## gamma-Si3N4 in Fd-3m
DFT-PBEsol results
energy relative to the P63/m structure: 78.21 meV/atom

## β-trigermanium tetranitride, P63 before optimization
DFT-PBE results
energy relative to the P63/m structure: 0.00 meV/atom